Within hybrid DFT (HSE06), D022 NbAl3 (space group I4/mmm) (-1.6% biaxial strain in the (110) plane) is found to have a mean density of states in a window of roughly ±0.2 eV centred on EF of 0.114 states/eV per atom, a strain energy per atom of 9.265 meV per atom and an average in-plane normal stress (+ tensile, − compressive) of -6.100 GPa.
Ag2ZnGa (space group I-4m2) was studied in optB88-vdW, where its mean density of states in a window of roughly ±0.2 eV centred on EF equals 0.329 states/eV per atom and its mean Fermi velocity ⟨vF⟩ equals 8.998 10⁵ m/s.